Task: estimate the r²SCAN with HSE06 band edges result for a F-on-S substitution in tetragonal NaS2 (No. 122) (site 16e at 0.03 0.25 0.3) (remark: further charges may be stable).
Answer: unpaired electron count at charge 0 1 and unpaired electron count at charge -1 0.00